A surface Ru atom (bonded to H and 9 Ru, and to 2 C of the adsorbate; 0.2 Å above the adsorbate-free surface's top heavy atom) beside the adsorbed product of the step Et* → CH2=CH2* + H* (earlier: Et is adsorbed alone) on adsorbate-free Ru (0001) facet (adsorbed at a surface density of 0.99 × 10¹⁴ per cm²) was studied in PBEsol ΔSCF on r²SCAN+rVV10 geometries (remark: the product may have lower forms), where its Ru 3d5/2 core-level binding energy (CLBE, Fermi-level reference, aligned to one measured peak) equals 279.95 eV and its binding energy offset of the ruthenium 3d5/2 photoemission peak from the substrate's own peak equals -0.04 eV. A surface Ru atom (bonded to 6 Al and 4 Ru, and to Cl and Mo of the adsorbate; 0.3 Å above the adsorbate-free surface's top heavy atom) beside reacted MoO2Cl2 (split into Cl2MoO (on Al and Ru) and O (on Al and Ru)) on bare RuAl(110) (coverage 1.00 per nm²) was studied in RPBE ΔSCF on r²SCAN+rVV10 geometries (remark: its lab check passed, but had no case like this; its calibration, in a metal, may not carry over; other products may be lower), where its Ru 3d5/2 core-level binding energy (CLBE, Fermi-level reference, aligned to one measured peak) equals 279.17 eV.